With r2SCAN+rVV10, we obtain for a wurtzite ZnO (0001) slab model (space group P63mc, 7 cation layers, no substrate) (2×2 cell, adsorbates: OH⁻ (positive face) and H⁺ (negative face), coverage 2 per 36 Å² on each face) (remark: the same calculation in HSE06 missed its lab check; sensitive to the arrangement of H; the k-mesh can miss a band edge) an ionisation energy (from the bulk band edge, polarization's positive face) of 4.37 eV and an ionisation energy (from the bulk band edge, polarization's negative face) of 4.79 eV.
With one-shot HSE06 on r2SCAN+rVV10 orbitals and geometries, we obtain for an unsupported 4-cation-layer slab model of the rutile (P42/mnm) SnO<sub>2</sub> (110) surface (2×1 supercell of 43 Å², on each face 1 O sites each replaced by 2 F) (remark: not checked against measurements; the k-mesh can miss a band edge) an ionisation energy (mean of both faces) of 9.57 eV, an electron affinity (mean of both faces) of 6.87 eV and a calculated band gap (counting any surface states) of 2.7 eV.
With r2SCAN+rVV10, we obtain for a free-standing slab model of the anatase (I41/amd) TiO<sub>2</sub> (100) surface containing 8 cation layers (2×1 supercell, 3 × (O adsorbed as peroxide) per 72 Å² cell on each surface) (remark: not checked against measurements; the k-mesh can miss a band edge) an ionisation energy (mean of both faces) of 6.71 eV, an electron affinity (mean of both faces) of 4.81 eV and a calculated band gap (counting any surface states) of 1.9 eV.
Calculations on a free-standing (111) film of 5 cation layers cut from monoclinic (P21/c) Hf0.5Zr0.5O2 (Hf and Zr in alternate planes, with 3 HCl taken up on each face per 49 Å² cell) with one-shot HSE06 on r2SCAN+rVV10 orbitals and geometries (remark: this method missed its lab check; sensitive to the arrangement of H; the k-mesh can miss a band edge) yield an ionisation energy (from the bulk band edge, mean of both faces) of 9.79 eV.